compound	symmetry	system	method	result
In3AlP2As2	Cmm2	-	r2SCAN	mean atomic volume 26 A^3/atom
Rh<sub>6</sub>MnCuGa<sub>8</sub>	No. 139	-	MACE-MPA-0 (machine-learned potential)	stiffness matrix element C44 60.71 GPa; isotropic Poisson ratio (VRH) 0.359; speed of sound (longitudinal, polycrystalline) 4.624 km s⁻¹; polycrystalline shear wave velocity 2.168 km s⁻¹; Θ<sub>D</sub> (elastic) 301.6 K
Cu<sub>4</sub>Zr<sub>2</sub>Te<sub>5</sub>S	No. 8	+4.5% biaxial strain in the (001) plane, other dimensions held	PBEsol	total energy per atom referenced to zero strain 33.64 meV atom⁻¹; average in-plane normal stress (+ tensile, − compressive) 4.756 GPa
Nb<sub>4</sub>MnRu	No. 51	-	PBEsol	mean atomic volume 16 A^3/atom
Nb3VTe8	P-6m2	-	HSE06+D3(BJ)	density of states within about 0.4 eV of the Fermi energy 0.349 states/eV per atom; spin polarization near E<sub>F</sub> -10.94 %; max. atomic spin moment m<sub>s</sub> 1.712 μB
KAgTlAlS<sub>4</sub>	No. 82	-	r2SCAN	computed band gap E<sub>g</sub> 1.5 eV
C6H12N2O8	P-1	-	MS1	computed minimum vertical band gap 4.238 eV
Cu7Cd	Fm-3m	-	LDA	mean atomic volume 12 A^3/atom
Al<sub>3</sub>Ga	No. 221	-	PBEsol	mean atomic volume 16 A^3/atom
manganese tetraboride	No. 71	+3% shear strain between [001] and [100]	PBEsol	density of states within about 0.2 eV of the Fermi energy 0.157 states/eV per atom; spin polarization near E<sub>F</sub> -11.52 %; max. atomic spin moment m<sub>s</sub> 0.553 μB; total energy per atom referenced to zero strain 4.940 meV atom⁻¹; shear stress 7.290 GPa
Li2PbSnS2Se2	P2	-1.5% biaxial strain in the (001) plane	r2SCAN	computed minimum vertical band gap 2.287 eV
Ta<sub>7</sub>Ru	No. 139	-	PBEsol	stiffness matrix element C33 329.4 GPa; stiffness matrix element C44 74.17 GPa; isotropic Poisson ratio (VRH) 0.346; speed of sound (longitudinal, polycrystalline) 4.423 km s⁻¹; polycrystalline shear wave velocity 2.148 km s⁻¹; Θ<sub>D</sub> (elastic) 279.5 K